[PBEsol] Hf4N5 in I4/m, V_N[0] (4-fold site), 36 atoms per supercell: average DOS within approximately ±0.4 eV of the Fermi level = 0.246 states/eV per atom
[HSE12s] AlB2-type uranium diboride, O_i[0], 36 atoms per supercell: average DOS within approximately ±0.4 eV of the Fermi level = 0.583 states/eV per atom
[r2SCAN+D3(BJ)] YVGe in P4/nmm, (001) surface, 7.6 Å slab: magnetic moment = 0.0 μB per atom
[r2SCAN0] YbCrO3 orthochromite: computed largest energy gap near the Fermi level = 5.679 eV, computed electronic gap between occupied and empty levels = 5.679 eV, highest spin magnetic moment among all atomic sites = 2.439 Bohr magnetons; vs measured: ordered moment = 2.8 μB (for Cr, 4.2 K)
[PBEsol] TlGaO2 in Ima2, Pb_Tl, substituted fraction x = 1/8: computed largest energy gap near the Fermi level = 1.934 eV, computed electronic gap between occupied and empty levels = 0.000 eV
[PBEsol] AgGePS in R3m: V/N = 21 Å^3/atom
[HSE12] MgCdSSe in P3m1, (11-20) surface, 4.2 Å slab: VBM depth below vacuum = 7.2 eV
[PBEsol] Hf5TiSn2Ge in Amm2: average DOS within approximately ±0.4 eV of the Fermi level = 0.521 states/eV per atom
[HSE06] Si8C2SnGe5 in Fmm2 (remark: doubtful: it includes the strain energy of another functional's geometry): ΔEf = 0.3 eV atom⁻¹
[r2SCAN+SOC] BaNiGe in Pnma, Si_Ge, substituted fraction x = 1/8: average DOS within approximately ±0.4 eV of the Fermi level = 0.567 states/eV per atom
[HSE06] YPd2Ga, slab model of the (100) surface, approximately 7 Å thick, with In on the outermost Ga sites: average DOS within approximately ±0.2 eV of the Fermi level = 0.498 states/eV per atom
[HSE06] iron tetraboride (FeB4) in Pnnm, Cu_Fe, substituted fraction x = 1/8: average DOS within approximately ±0.4 eV of the Fermi level = 0.162 states/eV per atom
[PBEsol] Ca3Co4Ga2 in C2/m, (110) surface, 7.6 Å slab: WF = 3.3 eV
[v2-sregTM] Y2Cu4AlGe3 in C222: average DOS within approximately ±0.4 eV of the Fermi level = 0.317 states/eV per atom
[HSE06] InAlTe3 in Cc, (010) surface, 6.4 Å slab: computed minimum vertical band gap = 1.904 eV
[BEEF-vdW] PdCuF6 in R-3, Cd_Cu, substituted fraction x = 1/4 (remark: doubtful: it includes the strain energy of another functional's geometry): substitution energy E_sub = -2.0 eV